hybrid DFT (HSE06) gives a (110) slab of TiV$_2$ (thickness: approx. 9 Å) a workfunction of 4.77 eV.
DFT (r2SCAN) gives the (001) surface of Nb10Mo in C2/m (12.3 Å film) a workfunction of 3.78 eV.
DFT (r2SCAN) predicts that the (100) surface plane of RhNiCu$_2$ in I$\bar{4}$m2, #119 (5.5 Å thick) (remark: doubtful) has a workfunction of 4.81 eV.
DFT (LDA) gives a 2D sheet of Co$_2$AsTe$_2$ in P6$_3$/mmc, #194 (1 monolayer) a workfunction of 4.80 eV.
v2-sregTM predicts that the (101) surface plane of palladium(II) selenide (PdSe) in P4$_2$/mmc, #131 (12.7 Å thick) has a workfunction of 5.31 eV.
hybrid DFT (HSE06) gives the (100) surface of Fe5B2 in Cmmm (5.8 Å film) a workfunction of 4.07 eV.
EV93 predicts that the (11$\bar{2}$0) surface plane of PdCo$_2$NiGe$_2$ in P3m1, #156 (8.0 Å thick) has a workfunction of 4.17 eV.
DFT (LDA) predicts that the (110) surface plane of MnCu$_2$Al Heusler alloy (8.3 Å thick) has a workfunction of 4.68 eV.
DFT-PBEsol predicts that a (100) slab of Au$_8$Ag$_3$ (parent-cubic {510} orientation, thickness of about 13 Å, with replacement of the outermost gold by copper) has a workfunction of 4.79 eV.
HISS gives the (110) surface of tetragonal GeP in I4mm (7.5 Å film) a workfunction of 4.81 eV.
DFT-PBEsol gives the (010) surface plane of Zn$_2$Ga$_3$Al$_3$ in Immm, #71 (9.9 Å thick) a workfunction of 4.43 eV.
hybrid DFT (HSE06) gives a (10$\bar{1}$0) slab of AuPd$_2$InSn$_2$ (thickness: approx. 12 Å, indexing: ordered cell) a workfunction of 4.36 eV.